Simulation summary

formula	space group	theory	phonon-limited resistivity at 300 K, with spin-orbit coupling [μΩ cm]	mean free path of electrons at 300 K, with spin-orbit coupling [nm]
BaZnSnAs	I4/mmm	phonons alone in PBEsol, at 300 K, with spin-orbit coupling	36.04	6.5
tetragonal ScTi₂Ru₃	No. 123	phonons alone in PBEsol, at 300 K, with spin-orbit coupling	4.76	29.9
tetragonal La₃Bi₂Te₃	No. 129	phonons alone in PBEsol, at 300 K, with spin-orbit coupling	24.12	13.1
tetragonal Ta₅VRe₄	No. 123	phonons alone in PBEsol, at 300 K, with spin-orbit coupling	5.32	31.3